Calculations on trigonal VNbN₂ (112̄0) (P3m1) (4.7 Å thick) with GGA-PBE yield a mean distance to the nearest neighbour of 1.900 Å, a distance between the film's outermost nuclei of 3.321 Å and a shortest distance between two atoms of 1.851 Å. Calculations on orthorhombic Cu₂GeSe₃ (1 0 0) (Imm2) (7.9 Å thick) with r²SCAN yield a mean distance to the nearest neighbour of 2.353 Å, a distance between the film's outermost nuclei of 6.530 Å and a shortest distance between two atoms of 2.328 Å. With GGA-PBE, we obtain for monoclinic HfTiS₄ (0 1 0) (Pc) (11.9 Å thick) a mean distance to the nearest neighbour of 2.403 Å, a distance between the film's outermost nuclei of 11.05 Å and a shortest distance between two atoms of 2.256 Å. With LDA, we obtain for tetragonal HfTiN₂ (1 1 0) (P4/mmm) (8.7 Å thick) a mean distance to the nearest neighbour of 2.067 Å, a distance between the film's outermost nuclei of 6.600 Å and a shortest distance between two atoms of 1.946 Å. Calculations on cubic Au₃Cd (1 1 1) (Pm3̄m) (7.3 Å thick) with GGA-PBE yield a mean distance to the nearest neighbour of 2.969 Å, a distance between the film's outermost nuclei of 5.210 Å and a shortest distance between two atoms of 2.964 Å. With r²SCAN, we obtain for the (110) surface of antifluorite Li2Se (Fm-3m) (12.8 Å film) a mean distance to the nearest neighbour of 2.543 Å and a distance between the film's outermost nuclei of 10.52 Å. Calculations on orthorhombic CrVO₄ (1 1 0) (Cmcm) (9.3 Å thick) with GGA-PBE yield a mean distance to the nearest neighbour of 1.739 Å, a distance between the film's outermost nuclei of 7.578 Å and a shortest distance between two atoms of 1.674 Å. With PBE+D3(BJ), we obtain for a sheet of NbSSe (P63mc) (1 layer) a mean distance to the nearest neighbour of 2.510 Å, a height between the outermost atoms of 3.243 Å and a lattice constant a of 3.371 Å. Calculations on Zr₂AlC MAX phase (112̄0) (4.9 Å thick) with GGA-PBEsol yield a mean distance to the nearest neighbour of 2.319 Å, a distance between the film's outermost nuclei of 3.133 Å and a shortest distance between two atoms of 2.159 Å. With GGA-PBE, we obtain for orthorhombic SiO₂ (0 1 0) (Pna2₁) (14.2 Å thick) a mean distance to the nearest neighbour of 1.607 Å, a distance between the film's outermost nuclei of 13.28 Å and a shortest distance between two atoms of 1.524 Å. With GGA-PBE, we obtain for tetragonal TiCoNiAl (1 1 0) (P4mm) (6.3 Å thick) a mean distance to the nearest neighbour of 2.457 Å, a distance between the film's outermost nuclei of 4.347 Å and a shortest distance between two atoms of 2.368 Å. With GGA-PBEsol, we obtain for the (11-20) surface of InGaNAs (P3m1) (5.6 Å film) a mean distance to the nearest neighbour of 2.073 Å, a distance between the film's outermost nuclei of 4.567 Å and a shortest distance between two atoms of 1.842 Å. Calculations on the (11-20) surface of FeCo2 (P-3m1) (3.7 Å film) with GGA-PBEsol yield a mean distance to the nearest neighbour of 2.319 Å, a distance between the film's outermost nuclei of 2.385 Å and a shortest distance between two atoms of 2.214 Å. Calculations on trigonal InAl₂P₃ (112̄0) (P3m1) (4.0 Å thick) with GGA-PBE yield a mean distance to the nearest neighbour of 2.346 Å, a distance between the film's outermost nuclei of 2.707 Å and a shortest distance between two atoms of 2.305 Å. Calculations on the (10-10) surface of PdCo2 (P63/mmc) (14.5 Å film) with GGA-PBE yield a mean distance to the nearest neighbour of 2.437 Å, a distance between the film's outermost nuclei of 13.40 Å and a shortest distance between two atoms of 2.365 Å. Calculations on θ-Al₂O₃ (1 0 0) (17.4 Å thick) with GGA-PBE yield a mean distance to the nearest neighbour of 1.800 Å, a distance between the film's outermost nuclei of 15.50 Å and a shortest distance between two atoms of 1.760 Å. With GGA-PBEsol, we obtain for hcp Tc (101̄0) (9.4 Å thick) a mean distance to the nearest neighbour of 2.639 Å, a distance between the film's outermost nuclei of 7.631 Å and a shortest distance between two atoms of 2.607 Å. Calculations on the (111) surface of LuPd3 (Pm-3m) (6.9 Å film) with GGA-PBEsol yield a mean distance to the nearest neighbour of 2.800 Å, a distance between the film's outermost nuclei of 4.584 Å and a shortest distance between two atoms of 2.796 Å. Calculations on CrB-type CaSi (0 0 1) (7.7 Å thick) with GGA-PBEsol yield a mean distance to the nearest neighbour of 2.728 Å, a distance between the film's outermost nuclei of 6.207 Å and a shortest distance between two atoms of 2.363 Å. With GGA-PBE, we obtain for the (10-10) surface of NbC (P63/mmc) (6.4 Å film) a mean distance to the nearest neighbour of 2.095 Å, a distance between the film's outermost nuclei of 4.364 Å and a shortest distance between two atoms of 2.063 Å. With GGA-PBEsol, we obtain for orthorhombic V₂SeS (1 0 0) (Pmmn) (8.0 Å thick) a mean distance to the nearest neighbour of 2.289 Å, a distance between the film's outermost nuclei of 7.002 Å and a shortest distance between two atoms of 2.173 Å. With GGA-PBEsol, we obtain for tetragonal SrAg₂As₂ (1 0 0) (P4/nmm) (11.0 Å thick) a mean distance to the nearest neighbour of 2.718 Å, a distance between the film's outermost nuclei of 9.330 Å and a shortest distance between two atoms of 2.528 Å. With GGA-PBE, we obtain for cubic Ni (0 0 1) (Fm3̄m) (10.6 Å thick) a mean distance to the nearest neighbour of 2.456 Å, a distance between the film's outermost nuclei of 8.683 Å and a shortest distance between two atoms of 2.440 Å. Calculations on cubic ThB₁₂ (0 0 1) (Fm3̄m) (7.6 Å thick) with r²SCAN yield a mean distance to the nearest neighbour of 1.763 Å, a distance between the film's outermost nuclei of 5.899 Å and a shortest distance between two atoms of 1.664 Å. Calculations on a thin (001)-oriented layer of TiRuSi (≈7-Å-thick layer with the outermost Si substituted by Pt, indices in the ordered crystal's lattice basis) with GGA-PBE yield a mean distance to the nearest neighbour of 2.469 Å, a height between the outermost atoms of 6.211 Å and a distance from a replaced site to the nearest atom of the rest of the film of 2.569 Å. Calculations on rhombohedral NaYS₂ (112̄0) (R3̄m) (6.0 Å thick) with GGA-PBE yield a mean distance to the nearest neighbour of 2.690 Å, a distance between the film's outermost nuclei of 4.026 Å and a shortest distance between two atoms of 2.602 Å. Calculations on the (110) surface of Cd2V2O7 (C2/m) (10.9 Å film) with GGA-PBEsol yield a mean distance to the nearest neighbour of 1.803 Å, a distance between the film's outermost nuclei of 9.948 Å and a shortest distance between two atoms of 1.694 Å. Calculations on wurtzite HgTe (112̄0) (11.5 Å thick) with GGA-PBEsol yield a mean distance to the nearest neighbour of 2.774 Å, a distance between the film's outermost nuclei of 9.556 Å and a shortest distance between two atoms of 2.742 Å. With GGA-PBEsol, we obtain for wurtzite InN (101̄0) (6.1 Å thick) a mean distance to the nearest neighbour of 2.068 Å, a distance between the film's outermost nuclei of 4.138 Å and a shortest distance between two atoms of 2.045 Å. Calculations on tetragonal Na₃AsSe₄ (1 0 0) (P4̄2₁c) (14.8 Å thick) with GGA-PBE yield a mean distance to the nearest neighbour of 2.598 Å, a distance between the film's outermost nuclei of 14.17 Å and a shortest distance between two atoms of 2.335 Å. With PBE+D3(BJ), we obtain for a nanosheet of monoclinic Bi₂InSbTe₆ (Pm) (2L) a mean distance to the nearest neighbour of 3.022 Å, a height between the outermost atoms of 17.47 Å and a mean spacing of the layers of 10.04 Å. Calculations on monoclinic Cu₂SnS₃ (0 1 0) (11.4 Å thick) with GGA-PBEsol yield a mean distance to the nearest neighbour of 2.282 Å, a distance between the film's outermost nuclei of 9.885 Å and a shortest distance between two atoms of 2.199 Å.